First-principles data

| Crystal | Space group | System | Functional | Remark | Result |
|---|---|---|---|---|---|
| decomposition of surface-bound O3 to surface-bound O2 and O on Rh(111) with 6.0 coadsorbed Cl atoms per nm² | - | lateral cell area: 1.01 nm² | rev-vdW-DF2 | not checked against measurements; an adsorbed state may be short-lived; it may split as it lands | reaction energy at infinite separation of the adsorbed species -2.05 eV |
| pristine molybdenum (110) substrate | - | surface Mo atom (bonded to 10 Mo, and to Al of the adsorbate; level with the adsorbate-free surface's top heavy atom; one of 2 alike) beside reacted AlCl3 (split into AlCl (on Mo) and 2 × Cl (on Mo)), 0.89 nm⁻² coverage | r2SCAN on r2SCAN+rVV10 geometries | other products may be lower | initial-state Bader charge of Mo (no core hole) -0.34 e; Bader charge on Mo in the core-hole state, including the charge of the hole -0.80 e; peak-to-peak variation of the initial-state molybdenum 3d5/2 shift among like atoms 0.24 eV |
| reaction Al(C2H5)2(hfac)* → Al(C2H5)(hfac)* + C2H5* on Al-terminated θ-CuAl2(001) | - | hfac: hexafluoroacetylacetonate | r2SCAN+rVV10//rev-vdW-DF2 | the same calculation in rev-vdW-DF2 missed its lab check; the barrier may be too low, as DFT didn't follow the whole path | activation energy from the adsorbed reactant 0.48 eV; apparent activation energy relative to the gas-phase reactant -2.18 eV |
| the reaction BH3* → BH2* + H* on Ir(111) | - | - | optB88-vdW//rev-vdW-DF2 | not checked against measurements | reaction energy at infinite separation of the adsorbed species 0.00 eV |
| *SiF3CH3 → *CH3 + *SiF3 on the Si-terminated (10-12) facet of TaSi2 | - | - | rev-vdW-DF2 | not checked against measurements | reaction energy at infinite separation of the adsorbed species -0.26 eV |
| gaseous Hf(CH2SiMe3)Cl3 | - | name: trichloro(trimethylsilylmethyl)hafnium | ωB97M-V//ωB97X-D3(BJ) | not checked against measurements | vertical ionization energy 9.80 eV; adiabatic IP (cation undergoes rearrangement) 9.00 eV; electron affinity at the fixed neutral geometry 0.24 eV; EA_adiab 0.84 eV; anion vertical electron detachment energy (VEDE) 1.93 eV |
| diamond cubic Si | - | H interstitial neighboring a substitutional Ag impurity, net charge -1, electron spin 1/2, roughly Cs local symmetry | r2SCAN on HSE06 geometries | not fully relaxed | total silver spin population 0.15 electrons; total hydrogen spin population 0.02 electrons; total silicon spin population 0.83 electrons |
| gas-phase dissociation Te(OH)(OMe) → Te(OH) + OCH3 | - | - | ωB97M-V//ωB97X-D3(BJ) | not checked against measurements | D_0 2.28 eV |
| the aqueous cleavage of the Si-N bond of Si(NH2)2F-NHSiH3 (a cluster model of silicon nitride) by H3PO4 | - | 6 further explicit waters, etchant at 1 mol/L, associative path | ωB97M-V/SMD//B3LYP-D4 | this method missed its lab check | relative electronic energy of the pre-reactive complex (separated reactants set to zero) -65.2 kJ/mol; electronic energy of transition state 1 (silicon–oxygen bond formation) referenced to the infinitely separated reactants -52.6 kJ/mol; electronic energy change from the separated reactants to the first intermediate (adduct) -127.2 kJ/mol; ΔE_elec of the H-transfer transition state TS2 vs. separated reactants -115.7 kJ/mol; E_elec rel. to isolated reactants (2nd intermediate, adduct) -155.4 kJ/mol; E_el(TS3, Si–O forming) − E_el(separated reactants) -115.7 kJ/mol |
| a 5-layer stack of WS2 in AbA CaC BcB CaC AbA stacking | - | sites lettered from the bottom, anions in capitals | r2SCAN+rVV10 | not checked against measurements | interlayer binding energy per unit area per interface 22.31 meV/Å^2 |
| amorphous indium-gallium oxide (1:1 In:Ga) | - | In atom (bonded to 4 O and 1 H; to 4 O without the defect; 2.30 Å from the defect) at interstitial H (charge -1; as H on metal; nearest metals In at 1.8 Å, Ga at 2.1 Å, In at 2.3 Å, Ga at 3.3 Å and In at 3.4 Å) | LAK on r2SCAN geometries | such values missed their lab check, which had only other elements; a learned potential made the glass; usually not the lowest form at this charge; the sign means little, as η is near 1 | ¹¹⁵In NMR quadrupolar coupling parameter C_Q 224 MHz |
| Pd3Si | Pnma, orthorhombic | r²SCAN meta-GGA geometry, axes labelled b, a, c from longest to shortest | r2SCAN with spin–orbit coupling | - | areal ballistic conductance for transport normal to the (111) plane 0.237 ×10¹⁵ S/m² |